First-principles data

Calculations on ordered Cd0.25Mg0.75Se in Pmm2, No. 25 with SG4 (remark: without LO-TO splitting) yield a highest Γ-point phonon frequency of 306 cm-1.

Calculations on TaNi5 in P-62m (-1.5% uniaxial strain along [0001]) with MACE-MPA-0 (machine-learned potential) (remark: without LO-TO splitting) yield a highest Γ-point phonon frequency of 273 cm-1.

With DFT (PBEsol), we obtain for ordered GaAs0.5Sb0.5 in P-4m2, No. 115 (+0.75% biaxial strain parallel to (001)) (remark: without LO-TO splitting) a highest Γ-point phonon frequency of 246 cm-1.

Calculations on Ga2AlBP4 in R3m, No. 160 with DFT (PBEsol) (remark: without LO-TO splitting) yield a highest Γ-point phonon frequency of 718 cm-1.